Computed values

Task: estimate the DFT (r2SCAN) result for the LaYN₂(010) surface (Pna2₁).
Answer: surface energy 1.1 J/m2